Calculated properties

formula	space group	theory	median phonon energy weighted by contribution to the resistivity at 77 K [meV]
C15 Laves phase Pd2Ba	Fd-3m	r2SCAN	8.5